{"formula": "AlB4N5", "sg": "I-4m2", "xc": "PET-MAD-S 1.6+D3(BJ) (machine-learned potential)", "formation energy per atom [eV atom⁻¹]": -1.27}
{"formula": "RuAu2O2F4", "sg": "C2/m", "xc": "SevenNet-0 (machine-learned potential)", "formation energy per atom [eV atom⁻¹]": -0.90}